formula & space group & case & functional & remark & isotropic hyperfine parameter a for ⁴⁷Ti [MHz] & dipolar hyperfine constant T for ⁴⁷Ti (A∥ = a_iso + 2T) [MHz] & e²qQ/h of ⁴⁷Ti [MHz] & net spin within the atom's Voronoi cell [electrons] \\
\hline
anatase TiO₂ & I4₁/amd & Ti-site Bi (Bi_{Ti}), charge 0, spin 1/2, about D2d symmetry, nucleus: Ti with 6 O at 1.89 to 2.04 Å, 3.85 Å from the atom with the most spin, mean of 4 alike & DD-PBE0 on HSE06 geometries & this charge is never the stable one & 0.46 & 0.45 & -22.7 & 0.019 \\